Calculated properties

The reaction H(surface) + HI(g) → I(surface) + H2(g) on H-covered 4H-SiC(000-1) face (H:C = 1:1 in the top layer) after 3.1 H per nm² are replaced by I (surface area of 0.98 nm² per cell) was studied in r²SCAN+rVV10 (remark: this method missed its lab check on metals; on the hexagonally stacked one of this polytype's two terraces), where its mean reaction energy (from zero up to this coverage) equals 0.27 eV and its mean reaction energy (from 1.0 per nm² up to this coverage) equals 0.28 eV.
Within r2SCAN, an In atom (bonded to 5 O at 2.05 to 2.26 Å) in amorphous In-Ga-Zn oxide (In:Ga:Zn = 4:1:1) (defect-free, quenched sample 7) (remark: such values missed their lab check, which had only other elements; a learned potential made the glass) is found to have a quadrupole coupling C_Q of ¹¹⁵In of -184 MHz and a field-gradient asymmetry η of 0.61.
A Cl atom (bonded to Si; one of 2 alike) of intact adsorbed SiHCl3 on hydroxylated wurtzite ZnO(0001) (5.6 bridging OH/nm²) (coverage = 0.92/nm2) was studied in r²SCAN+rVV10 (remark: the slab has an unscreened polarization field; at best metastable, as a reacted form is lower; a bond of the surface opens), where its bond length Cl-Si equals 2.24 Å and its height above the adsorbate-free surface's top heavy atom equals 1.2 Å.
An O atom (neighbours Ga at 1.84 Å (which has 4 O), Zn at 1.88 Å (4 O), Zn at 1.94 Å (3 O); 2.67 Å from the defect) at an O vacancy holding one H (charge -1; as H on metal; the missing O was bonded to 2 In and 1 Ga; nearest metals Zn at 1.6 Å, Ga at 1.7 Å, In at 2.3 Å, In at 2.5 Å and In at 3.7 Å) in amorphous In-Ga-Zn-O (In:Ga:Zn = 1:2:1) was studied in LAK on r²SCAN geometries (remark: such values missed their lab check; a learned potential made the glass; metals trap two of the electrons, and in HSE06 such forms are almost never as stable as charge +1), where its quadrupole coupling C_Q of ¹⁷O equals -4.83 MHz and its field-gradient asymmetry η equals 0.81.
The reaction O-H* + In(NMe2)3 → O-In(NMe2)2* + HNMe2 (first ligand exchange) on α-Al2O3(0001) hydroxylated to 15.3 bridging OH/nm² (in-plane supercell area of 1.37 nm²) was studied in HSE06-D3(BJ)//r²SCAN+rVV10 (remark: not checked against measurements), where its adsorption energy before reaction (negative if bound) equals -2.55 eV, its reaction energy (from the separated reactants to the separated products) equals -1.82 eV, its reaction energy (from the separated reactants to the separated products, at the best site found) equals -1.92 eV, its reaction energy (from the separated reactants to the adsorbed products, before desorption) equals -2.73 eV and its desorption energy of the gaseous product equals 0.91 eV.
Within PBEsol on r²SCAN+rVV10 geometries, a shorted capacitor with a tetragonal BaTiO3 (001) ferroelectric layer (P4mm) on SrRuO3(001) and under SrVO3(001), each electrode SrO-terminated at the film (17 cation planes thick, ending in TiO2, cubic perovskite SrRuO3 and cubic perovskite SrVO3 strained to fit the film, abrupt single-domain model, polarized away from the top interface, reached by spontaneous reversal from the opposite polarity) (remark: the same calculation in HSE06 missed its lab check; sensitive to spin; a band edge is near the Fermi level in r2SCAN+rVV10, so carriers may spill into the film) is found to have an electron barrier (interface that the polarization points away from) of 0.38 eV, an electron barrier (interface that the polarization points toward) of 0.02 eV, a hole barrier (interface that the polarization points away from) of 1.44 eV and a hole barrier (interface that the polarization points toward) of 1.79 eV.
Within optB88-vdW on rev-vdW-DF2 geometries, an ordered monolayer of the phosphonic acid C8H19O3P (R-PO(OH)2 → RPO3H* + ½ H2, R = octyl) on clean Ru(10-10) single-crystal surface (remark: this kind of calculation missed its lab check) is found to have a packing density with the lowest energy per molecule (out of 3.49 and 4.36) of 4.36 molecules/nm².
An antimony-vacancy complex in Ge-I (at the measured lattice, charge -1, spin 1, about C3v symmetry, nucleus: Sb with 3 Ge at 2.66 Å, part of the defect, 3.36 Å from the atom with the most spin) was studied in DD-PBE0 on HSE06 geometries (remark: the ground state is unsure; probably depends on the cell's size), where its quadrupole coupling eQVzz/h of ¹²¹Sb equals 81.6 MHz and its net spin on the atom (in its Voronoi cell) equals 0.013 electrons.
A Zn atom (bonded to 4 O; 2.94 Å from the defect) at an O vacancy holding two H (charge 0; as two H on metals; the missing O was bonded to 1 In and 2 Zn; nearest metals Zn at 2.0 Å, In at 2.1 Å, Zn at 2.3 Å, In at 3.4 Å and In at 3.4 Å) in a-InZnO (In:Zn = 2:1) was studied in HSE06 on r²SCAN geometries (remark: such values missed their lab check; a learned potential made the glass), where its quadrupole coupling C_Q of ⁶⁷Zn equals 16.5 MHz.
Within optB86b-vdW on r²SCAN geometries, platinum in an interstitial position in tantalum boride TaB2 [P6/mmm, hexagonal] (remark: not checked against measurements; it pushes an atom of B off its site) is found to have a solution energy (against bulk Pt) of 6.42 eV.
The reaction La(NMe2)3* → La vacancy + La(NMe2)3(g) at a top La atom (originally bonded to 8 Cl) on LaCl3(10-10) surface (surface area of 1.96 nm² per cell) was studied in HSE06-D3(BJ)//r²SCAN+rVV10 (remark: not checked against measurements; a state may be metastable), where its desorption energy of the etch product equals 4.44 eV.
Within r²SCAN+rVV10, the band of the C-H stretch of CH2 bonded to C and N (the 3rd highest in wavenumber of 3 such; 2 modes per cell) at the reacting site after the step O-H* + SiMe3(NC4H8) → O-SiMe2(NC4H8)* + CH4 on α-cristobalite SiO2(101) surface with 4.9 single silanol groups per nm² (in-plane cell area of 1.6 nm²) (remark: such values missed their lab check in r2SCAN+rVV10; the product may have lower forms) is found to have a harmonic wavenumber (intensity-weighted mean) of 2960 cm-1, an anharmonic wavenumber (Morse estimate) of 2828 cm-1 and a harmonic wavenumber with D in place of H of 2160 cm-1.
Within r²SCAN+rVV10//rev-vdW-DF2, SiH3CH3* ⟶ CH3* + SiH3* on Ni/Si-terminated NiSi(111) with a CH2CHCH2 areal density of 1.7 per nm² (in-plane cell area 1.16 nm²) (remark: not checked against measurements) is found to have a reaction energy (each species adsorbed separately) of -1.35 eV.
Within r2SCAN, an ordered alloy formed by replacing 1 out of every 8 Ti atoms with Hf in titanium nitride TiN [Fm-3m, cubic] (neutral Ti7HfN8 cell of symmetry Fm-3m, in tension along [100], other stresses relaxed) is found to have a transverse strain (perpendicular to the load and to [010], at 13.8% tensile strain) of -2.0 %, a transverse strain (perpendicular to the load and to [010], at 15% tensile strain) of -2.1 % and a transverse strain (perpendicular to the load and to [010], at 17.5% tensile strain) of -2.4 %.
gaseous LaCl2(NHtBu) (name: (tert-butylamido)dichlorolanthanum) was studied in binary-encounter-Bethe (BEB) theory on G0W0 levels//ωB97X-D3(BJ) (remark: not checked against measurements), where its peak total electron-impact ionization cross section equals 27.0 Å² and its electron energy at the peak of the ionization cross section equals 70 eV.
the second saddle point on the aqueous HF pathway for scission of the Si-O bond of Si(CH3)(OH)2-OSiH3, a model cluster for a low-k organosilicate (no further explicit waters, etchant at 1 mol/L, associative path; at this point: Si-O breaks and H transfer) was studied in B3LYP-D4/C-PCM, where its Si-O distance (bond to the leaving group) equals 2.029 Å and its magnitude of the imaginary frequency equals 1114 cm-1.
Within LAK on r²SCAN geometries, an In atom (bonded to 5 O; 3.53 Å from the defect) at an O vacancy holding two H (charge 0; as two H on metals; the missing O was bonded to 4 In; nearest metals In at 2.2 Å, In at 2.2 Å, In at 2.2 Å, In at 2.4 Å and In at 3.7 Å) in a-InGaO (In:Ga = 3:1) (remark: such values missed their lab check, which had only other elements; a learned potential made the glass) is found to have a quadrupole coupling C_Q of ¹¹⁵In of 296 MHz.
A Si atom (bonded to 3 H and Si, and to 2 O of the surface) of intact adsorbed Si2H6 on surface-hydroxylated m-ZrO2(-111) (4.5 OH_br/nm²) (coverage = 0.75/nm2) was studied in PBEsol ΔSCF on r²SCAN+rVV10 geometries (remark: not checked against measurements; a bond of the surface opens), where its core-level Si 2p3/2 binding-energy shift (relative to Si bonded to 3 H and Si in gaseous Si2H6) equals -1.69 eV.
Chlorine replacing oxygen in cuprite (Cu2O) (spin-polarized, total moment 1 μB at charge state 0 and 0 μB at charge state -1, not the lowest-energy structure but a metastable one at charge state -1) was studied in HSE06 (remark: it has rearranged away from the named sites; one charge is never the lowest (negative U); such values missed their lab check), where its relaxation energy (charge 0, from the geometry of charge -1) equals 0.26 eV, its Huang Rhys factor (charge 0, from the geometry of charge -1) equals 18, its effective phonon energy (charge 0, along the 0/-1 configuration coordinate) equals 13 meV, its relaxation energy (charge -1, from the geometry of charge 0) equals 0.24 eV, its Huang Rhys factor (charge -1, from the geometry of charge 0) equals 20 and its effective phonon energy (charge -1, along the 0/-1 configuration coordinate) equals 11 meV.
Within r²SCAN+rVV10, (Ba,Mo)-codoped HfO2 in the non-polar Pbcn phase, with Ba on 3.12% and Mo on 3.12% of cation sites (unstressed, disorder represented by a single Hf30BaMoO64 quasirandom cell) (remark: not checked against measurements) is found to have an energy relative to the polar Pca21 phase of 32.0 meV per formula unit.
Within r²SCAN ΔSCF, a pair made of zirconium replacing aluminum and magnesium replacing aluminum in 2H-AlN (charge 0, atom: Mg with 4 N at 1.99 to 2.07 Å, part of the defect) (remark: such values missed their lab check, which had only other elements; the frozen core may make Mg's shifts 10 to 20% too large) is found to have a core-level Mg 2p binding-energy shift (relative to Mg on Al's site at charge -1) of 0.60 eV, an initial-state part of the Mg 2p shift (relative to Mg on Al's site at charge -1) of 0.63 eV and a final-state (screening) part of the Mg 2p shift (relative to Mg on Al's site at charge -1) of -0.03 eV.
the reaction Al(CH3)3* → Al(CH3)2* + CH3* on Al/Sc-terminated Al3Sc(111) precovered with 3.0 (Cp) per nm² (in-plane cell area 2.03 nm²) was studied in harmonic transition-state theory on r²SCAN+rVV10//rev-vdW-DF2 (remark: the same calculation in rev-vdW-DF2 missed its lab check on clean surfaces' barriers; the surface itself rearranges; may include a further rebuilding of the surface), where its log10 of the forward rate constant in s⁻¹ (200 °C) equals 3.3, its log10 of the forward rate constant in s⁻¹ (300 °C) equals 4.4, its log10 of the forward rate constant in s⁻¹ (400 °C) equals 5.2, its log10 of the backward rate constant in s⁻¹ (300 °C, per site at unit coverages) equals 2.7 and its log10 of the reaction probability per collision from the gas (300 °C, if the layer doesn't block it) equals -7.7.
A C atom (bonded to 2 C and O, and to Ru of the surface; one of 2 alike) of intact adsorbed acetylacetone (enol) on clean (110)-oriented RuAl surface (coverage = 1.00/nm2) was studied in RPBE ΔSCF on r²SCAN+rVV10 geometries (remark: not checked against measurements), where its core-level C 1s binding-energy shift (relative to C bonded to O and 2 C in gaseous Hacac, C-O 1.25 Å, C-C 1.43 to 1.50 Å, after adding the adsorbate-free surface's work function) equals -2.20 eV.
Within RPBE//r²SCAN+rVV10, the reaction Y(NMe2)2* + F* + Ga(NMe2)3(g) → Y(NMe2)3* + GaF(NMe2)2(g) at a top Y atom (originally bonded to 3 O and 3 F) on fluorinated (111)-oriented slab of bixbyite Y2O3 with 3.1 × 10¹⁴ fluorine atoms per cm² (surface area of 1.94 nm² per cell) (remark: not checked against measurements; a state may be metastable) is found to have a reaction energy of the ligand's uptake of 2.20 eV.
The etch step CCl4(g) → CCl3 (near the surface, with no covalent bond to it) + Cl (on 1 Ti), with the surface's Ti-O and Ti-O parted, where the CCl3 is held as a cation (CCl4 breaking its C-Cl bond) on clean (001) surface of anatase TiO2 (surface area of 1.28 nm² per cell) was studied in RPBE//r²SCAN+rVV10 (remark: not checked against measurements; the saddle may be that of another motion; the surface is metastable, as it has a lower form), where its activation barrier (from the adsorbed state) equals 0.58 eV, its transition-state energy (relative to the separated reactants) equals 0.82 eV, its reverse barrier equals 0.27 eV and its overall barrier (largest rise from any state to a later one) equals 0.82 eV.
A pair made of a boron-site vacancy and carbon replacing boron in hexagonal BN (at the measured lattice, charge -1, spin 1/2, about Cs symmetry, nucleus: N with 3 B at 1.44 to 1.50 Å, 2.47 Å from the atom with the most spin) was studied in HSE06, where its isotropic ¹⁴N hyperfine coupling a equals 8.79 MHz, its axial ¹⁴N hyperfine coupling b (A∥ = a + 2b) equals 1.29 MHz, its quadrupole coupling eQVzz/h of ¹⁴N equals 0.30 MHz, its field-gradient asymmetry η equals 0.75, its net spin on the atom (in its Voronoi cell) equals 0.021 electrons and its net s spin on the atom (in its PAW sphere) equals 0.003 electrons.
Si on Hf's site next to a vacancy of Hf in HfSiO4 [I41/amd] (charge -1, spin 1/2, about C1 symmetry, nucleus: O with 1 Si at 1.63 Å and 2 Hf at 2.11 to 2.32 Å, 2.78 Å from the atom with the most spin) was studied in HSE06, where its isotropic ¹⁷O hyperfine coupling a equals -5.21 MHz, its axial ¹⁷O hyperfine coupling b (A∥ = a + 2b) equals -4.87 MHz, its quadrupole coupling eQVzz/h of ¹⁷O equals 2.98 MHz, its field-gradient asymmetry η equals 0.88, its net spin on the atom (in its Voronoi cell) equals 0.025 electrons and its net s spin on the atom (in its PAW sphere) equals 0.001 electrons.
Within HSE06 on r²SCAN+rVV10 geometries, TiO2:La,P (α-PbO2 type, 1 La_Ti + 1 P_Ti per 16 f.u.) (fully optimized lattice, most stable atomic arrangement found) (remark: the same calculation in r2SCAN+rVV10 missed its lab check; the rutile cell is partly reconstructed; the rutile cell can't hold a distortion that may lower it; the α-PbO2-type cell is partly reconstructed; these methods wrongly put other TiO2 phases below rutile; the α-PbO2-type cell's phonons weren't tested) is found to have an energy relative to the rutile phase of -40.4 meV per formula unit.
Tantalum replacing titanium in titanium silicide TiSi [Pnma, orthorhombic] (Δμ_i ≤ 0 and vacancy E_f ≥ 0 as the only bounds on the rich limits, no limits from other compounds) was studied in r2SCAN (remark: not checked against measurements), where its solution energy (Ti-rich, Ta from bulk Ta) equals 0.49 eV and its solution energy (Si-rich, Ta from bulk Ta) equals -1.12 eV.
Within HSE06 ΔSCF on r²SCAN+rVV10 geometries, an N atom (bonded to 2 C and Hf, and to In of the surface; one of 2 alike) of intact adsorbed Hf(NMe2)4 on clean bixbyite In2O3(111) surface (coverage = 0.56/nm2) (remark: not checked against measurements) is found to have a core-level N 1s binding-energy shift (relative to N bonded to 2 C and Hf in gaseous Hf(NMe2)4) of 0.78 eV.
Lead replacing gallium in cubic GaP was studied in HSE06 (remark: this method missed its lab check), where its highest stable charge equals 1 e and its lowest stable charge equals -1 e.
an O vacancy in amorphous In-Ta oxide (In:Ta = 5:1) was studied in HISS (remark: a learned potential made the glass; leaves out levels buried in the valence band; some of its traps are shallow in r2SCAN, and may ionise in a larger cell), where its standard deviation over sites of the filled Kohn-Sham defect level (charge 0) equals 0.60 eV.